crystal  space group  case  functional  remark  result
Hf4CoAg  P4/mmm  Au substituting for Ag, 1 in 4  DFT (LDA)  -  electronic DOS in a window of about ±0.4 eV centered on the Fermi energy 0.779 states/eV per atom; total spin moment m_s of the cell 0.001 μ_B; max. atomic spin moment m_s 0.000 μ_B
PtCo2Rh3Al6  Cmmm, #65  -  hybrid DFT (HSE06)  -  electronic DOS in a window of about ±0.4 eV centered on the Fermi energy 0.216 states/eV per atom; degree of spin polarisation around E_F 31.54 %; max. atomic spin moment m_s 1.269 μ_B
D88 Zr5Si3  -  Pt atom occupying a Si lattice site (Pt_Si), on 1 of 12 sublattice sites  r2SCAN+rVV10  -  electronic DOS in a window of about ±0.4 eV centered on the Fermi energy 0.581 states/eV per atom
Nb3Mo  P4/mmm  neutral Nb vacancy (next to 4 Mo and 4 Nb), 32-atom cell  hybrid DFT (HSE06)  -  electronic DOS in a window of about ±0.4 eV centered on the Fermi energy 0.867 states/eV per atom
Ca4Cu3Zn  Pmm2, #25  -  MS0  -  electronic DOS in a window of about ±0.4 eV centered on the Fermi energy 0.571 states/eV per atom
CuCN2(100) surface  Cmcm, #63  slab thickness = 5.9 Å  MS0  doubtful: the cells may differ in a second way, such as a distortion that only some of them made, so their differences needn't come from the stated change  electronic DOS in a window of about ±0.4 eV centered on the Fermi energy 0.214 states/eV per atom
HfMoFe4  F-43m, #216  -  hybrid DFT (HSE06)  -  electronic DOS in a window of about ±0.4 eV centered on the Fermi energy 0.404 states/eV per atom; degree of spin polarisation around E_F 55.15 %; max. atomic spin moment m_s 2.804 μ_B
TaNbCN  P6_3mc, #186  -  DFT-PBEsol  -  electronic DOS in a window of about ±0.4 eV centered on the Fermi energy 0.316 states/eV per atom
Hf4SSeTe6  Pm  In substituting for Hf (site 2 of 4), 12.5% In  rVV10  -  electronic DOS in a window of about ±0.4 eV centered on the Fermi energy 0.400 states/eV per atom
TiMo7  P4/mmm  neutral Mo vacancy (site 4 of 4), 32-atom cell  DFT-PBEsol  -  electronic DOS in a window of about ±0.4 eV centered on the Fermi energy 0.683 states/eV per atom
Co6Hf2ZrSi6  C2/m  neutral Hf vacancy, 30-atom cell  hybrid DFT (HSE06)  -  electronic DOS in a window of about ±0.4 eV centered on the Fermi energy 0.285 states/eV per atom
V5RhPt4  P4/mmm, #123  Zn atom occupying a Pt lattice site (Zn_Pt) (site 1 of 2), 25% Zn doping  hybrid DFT (HSE06)  -  electronic DOS in a window of about ±0.4 eV centered on the Fermi energy 0.561 states/eV per atom
Co2Al5  P6_3/mmc, #194  Cd atom occupying an Al lattice site (Cd_Al) (next to 10 Al and 3 Co), on 1 of 20 sublattice sites  DFT-PBEsol  -  electronic DOS in a window of about ±0.4 eV centered on the Fermi energy 0.373 states/eV per atom
ordered Hf0.5Zr0.5Se1.5Te0.5  P-3m1, #164  P atom occupying a Se lattice site (P_Se) (site 1 of 3), on 1 of 18 sublattice sites  DFT (r2SCAN)  -  electronic DOS in a window of about ±0.4 eV centered on the Fermi energy 0.177 states/eV per atom
La2Pt2Pd4B  I4/mmm  neutral N interstitial, 36-atom cell  r2SCAN+SOC  -  electronic DOS in a window of about ±0.4 eV centered on the Fermi energy 0.282 states/eV per atom
Co8Ga  I4/mmm, #139  Zn atom occupying a Co lattice site (Zn_Co) (next to 11 Co and 1 Ga), 12.5% Zn doping  DFT (r2SCAN)  -  electronic DOS in a window of about ±0.4 eV centered on the Fermi energy 0.753 states/eV per atom; degree of spin polarisation around E_F -61.90 %; total spin moment m_s of the cell 11.56 μ_B; max. atomic spin moment m_s 1.753 μ_B